DFT results

## Re2Al in I4/mmm
HSE results
calculated E_g: 0.00 eV

## Ti3CrN4 in R-3m, neutral Ti-on-Cr antisite, 32-atom cell, from the pure elements
SevenNet-0 (machine-learned potential) results
ΔE_f: -3.01 eV